Simulation summary

Crystal	Space group	Case	Theory	Theoretical band gap Eg [eV]	expt.
Ti6Ta2Mo(11-20)	P-3	3.9 Å thin film	hybrid DFT (HSE06)	0.00	-
Ta3MoAs3P(010)	Cm	5.0 Å thin film	hybrid DFT (HSE06)	0.00	-
MgZn3Se2Te2	Cmm2	-	PBEsol+D3	1.23	-
Fe4Co5	I4/mmm	-	r²SCAN+rVV10	0.00	-
Mg2Pd3Zn	P4/mmm	(110) surface, 6.3 Å film	DFT-PBEsol	0.00	-
NaMgCuF6(11-20)	P312	5.1 Å thin film	DFT-PBEsol	0.58	-
Si2S3	R-3	-	hybrid DFT (HSE06)	1.17	-
IrPTe	Pbca	(001) surface, 12.2 Å film	r²SCAN+SOC	0.73	-
BaPt2As2(100)	I4/mmm	4.5 Å thin film	hybrid DFT (HSE06)	0.00	-
Nb2Ru	P-3m1	(10-10) surface, 11.7 Å film	hybrid DFT (HSE06)	0.00	-
AgInSe2O8	C2/m	-	HSE03	2.38	-
Sr3Nb2O8	R-3m	-	evGW0@r²SCAN	6.04	-
Ti3Co2IrRh3Al3	Imm2	-	DFT (r2SCAN)	0.00	-
WMoSSe3	P21/m	2D sheet, thickness of 2 layers	HISS	1.96	-
PtAgCu2(11-20)	R-3m	5.4 Å thin film	DFT (r2SCAN)	0.00	-
V2NiSi2(001)	C2/m	7.6 Å thin film	hybrid DFT (HSE06)	0.00	-
Hf2RhZn	-	(110)-oriented slab, thickness ≈ 9 Å, Cu substituted for the outermost Rh	HSEsol	0.00	-
YbNi2P2	Fmmm	-	HISS	0.00	-
ZnSn4(010)	Ccce	11.8 Å thin film	hybrid DFT (HSE06)	0.00	-
V6CrOs3Ru2	Immm	-	r²SCAN+rVV10	0.00	-
Mo2N3(010)	Cm	17.1 Å thin film	hybrid DFT (HSE06)	0.00	-
Ti5Rh4Pt	P4/mmm	(110) surface, 8.2 Å film	HSEsol	0.00	-
La2RuSi	R3m	-	hybrid DFT (HSE06)	0.00	-
RuCo3(10-10)	P-3m1	11.1 Å thin film	DFT (r2SCAN)	0.00	-
RbNaPb2As2	Cm	-	hybrid DFT (HSE06)	0.51	-
SrMg2As2(10-11)	P-3m1	13.5 Å thin film	BEEF-vdW	1.37	-
Sc4CP2(010)	Pbam	5.2 Å thin film	hybrid DFT (HSE06)	0.00	-
ZrS2 (zirconium disulfide)	R-3m	2D sheet, thickness of 5 layers	optB86b-vdW	0.87	bulk ZrS2 (P-3m1): band gap 1.7 eV
ZrTiN	Pmmn	(100) surface, 9.5 Å film	hybrid DFT (HSE06)	0.00	-
WIr(110)	P4/mmm	11.7 Å thin film	WC	0.00	-
Fe3PtPd2(110)	Pmmm	4.3 Å thin film	DFT-PBEsol	0.00	-
Hf6VAs2	P-62m	(10-10) surface, 19.1 Å film	HISS	0.00	-